DFT results

## β-Si3N4(0001) with NH2 at 6.0 × 10¹⁴ cm⁻² and NH at 6.0 × 10¹⁴ cm⁻², reaction N-H* + Ti(C5Me5)(OMe)3 → N-Ti(C5Me5)(OMe)2* + MeOH (first ligand exchange), in-plane supercell area of 1.50 nm²
r²SCAN+rVV10 results
remark: this method missed its lab check on barriers
reaction barrier with respect to the adsorbed initial state: 1.31 eV
TS energy relative to isolated reactants: 0.39 eV
reverse energy barrier from the product state before desorption: 0.78 eV
overall barrier height including desorption, max(E_j − E_i) over all states i and later states j: 1.31 eV

## clean (111)A surface of InP with 2×2 reconstruction, reaction Sb(CH3)3(g) → Sb(CH3)2* + CH3* (dissociative adsorption; Sb(CH3)2 goes to the P atom and CH3 to the In atom) at two bonded surface atoms (bare In and bare P), A = 1.80 nm² per surface cell
RPBE//r²SCAN+rVV10 results
remark: r2SCAN+rVV10 missed its lab check on barriers; a higher saddle may lie on the way; a spin crossing wasn't calculated; its electronic state is in doubt; the path was followed in a higher electronic state
energy barrier measured from the adsorbed state: 1.89 eV
E_TS relative to separated reactants: 1.84 eV
reverse activation energy from an intermediate: 1.24 eV

## 2×1-reconstructed Si(001), otherwise H-terminated, reaction Sb(CH3)3(g) → Sb(CH3)2* + CH3* (dissociative adsorption) at neighbouring atoms of two dimers in one row (bare Si and bare Si), A = 2.36 nm² per surface cell
HSE06-D3(BJ)//r²SCAN+rVV10 results
remark: r2SCAN+rVV10 missed its lab check on barriers
energy barrier measured from the adsorbed state: 1.51 eV
E_TS relative to separated reactants: -0.24 eV
reverse activation energy: 3.04 eV

## (101) surface of α-cristobalite SiO2 with 4.9 Q³ silanols per nm², reaction O-Si(OH)(OEt)2* + H2O → O-Si(OH)2(OEt)* + EtOH (co-reactant's ligand exchange; following O-H* + Si(OEt)4 → O-Si(OEt)3* + EtOH and then O-Si(OEt)3* + H2O → O-Si(OH)(OEt)2* + EtOH; the grafted Si is bonded to one O of the surface), in-plane supercell area of 1.63 nm²
RPBE//r²SCAN+rVV10 results
remark: r2SCAN+rVV10 missed its lab check on barriers; a higher saddle may lie on the way
reaction barrier with respect to the adsorbed initial state: 1.36 eV
TS energy relative to isolated reactants: 1.07 eV
reverse energy barrier from the product state before desorption: 1.43 eV